Q: What does DFT-r2SCAN give for Si on the Ti site in tetragonal BaTiO3 in #99 (remark: the perfect host is probably unstable at 0 K)?
A: The unpaired electron number in the q = +2 state is 0.0, the unpaired electron number in the q = +1 state is 1 and the unpaired electron number in the q = 0 state is 0.0.

Q: What does r2SCAN+rVV10 give for Sn on As's site in monoclinic As2Se3 in P21/c (on the 4e site with 3 Se neighbours at a mean 2.42 Å)?
A: The unpaired electron number in the q = +1 state is 0.0, the unpaired electron number in the q = 0 state is 1, the unpaired electron number in the q = -1 state is 0.0 and the Sn site-projected magnetic moment inside the PAW augmentation sphere, defect charge 0 is 0.21 Bohr magnetons.

Task: estimate the r2SCAN+rVV10 result for a C interstitial defect in greenockite (CdS) (remark: the spin is unsure; a lower state may be missing).
Answer: unpaired electron number in the q = +4 state 0.0, unpaired electron number in the q = +3 state 1, unpaired electron number in the q = +2 state 0.0, unpaired electron number in the q = +1 state 1, unpaired electron number in the q = 0 state 2 and C site-projected magnetic moment inside the PAW augmentation sphere, defect charge +3 0.38 Bohr magnetons

Task: estimate the DFT-r2SCAN result for a Cu interstitial defect in monoclinic HfO2 in #14 (remark: the spin is unsure; a lower state may be missing).
Answer: unpaired electron number in the q = +3 state 0.0, unpaired electron number in the q = +2 state 1, unpaired electron number in the q = +1 state 0.0, unpaired electron number in the q = -1 state 0.0 and Cu site-projected magnetic moment inside the PAW augmentation sphere, defect charge +2 0.55 Bohr magnetons

Q: What does DFT-r2SCAN give for Re on the Si site in beta-Si3N4 (remark: the spin is unsure)?
A: The unpaired electron number in the q = +2 state is 1, the unpaired electron number in the q = +1 state is 2, the unpaired electron number in the q = 0 state is 1, the unpaired electron number in the q = -1 state is 0.0, the unpaired electron number in the q = -3 state is 0.0 and the unpaired electron number in the q = -4 state is 1.

Task: estimate the r2SCAN+rVV10 result for K on the B site in h-BN (remark: the spin is unsure).
Answer: unpaired electron number in the q = 0 state 2, unpaired electron number in the q = -1 state 1 and unpaired electron number in the q = -2 state 0.0

Q: What does DFT-r2SCAN give for Pd on the Ge site in zinc-blende Ge0.5Si0.5 in #216?
A: The unpaired electron number in the q = 0 state is 0.0, the unpaired electron number in the q = -1 state is 1, the unpaired electron number in the q = -2 state is 0.0 and the Pd site-projected magnetic moment inside the PAW augmentation sphere, defect charge -1 is 0.20 Bohr magnetons.

Task: estimate the DFT-r2SCAN result for Ru on Sc's site in ScAl7N8 in Cm (an ordered alloy) (remark: the spin is unsure).
Answer: unpaired electron number in the q = +3 state 2, unpaired electron number in the q = +2 state 1, unpaired electron number in the q = +1 state 0.0, unpaired electron number in the q = 0 state 1, unpaired electron number in the q = -2 state 3 and Ru site-projected magnetic moment inside the PAW augmentation sphere, defect charge +3 1.13 Bohr magnetons

Task: estimate the DFT-r2SCAN result for B on N's site in Si2ON2 in Cmc21.
Answer: unpaired electron number in the q = +4 state 0.0, unpaired electron number in the q = +3 state 1, unpaired electron number in the q = +2 state 0.0, unpaired electron number in the q = +1 state 1, unpaired electron number in the q = 0 state 0.0 and unpaired electron number in the q = -1 state 1

Q: What does DFT-r2SCAN give for interstitial Ti in bixbyite In2O3 in Ia-3 (remark: the spin is unsure; a lower state may be missing)?
A: The unpaired electron number in the q = +4 state is 0.0 and the unpaired electron number in the q = +3 state is 1.

Task: estimate the DFT-r2SCAN result for vanadium (V, which isn't a vacancy) on C's site in 3C-SiC in F-43m.
Answer: unpaired electron number in the q = +3 state 0.0, unpaired electron number in the q = +2 state 1, unpaired electron number in the q = +1 state 2, unpaired electron number in the q = 0 state 3, V site-projected magnetic moment inside the PAW augmentation sphere, defect charge +2 0.62 Bohr magnetons and V site-projected magnetic moment inside the PAW augmentation sphere, defect charge +1 1.18 Bohr magnetons

Q: What does DFT-r2SCAN give for N on the O site in rhombohedral ZnInGaO4 in #160 (on the 3a site with 3 Ga neighbours at a mean 1.91 Å)?
A: The unpaired electron number in the q = +1 state is 0.0, the unpaired electron number in the q = 0 state is 1, the unpaired electron number in the q = -1 state is 0.0 and the N site-projected magnetic moment inside the PAW augmentation sphere, defect charge 0 is 0.56 Bohr magnetons.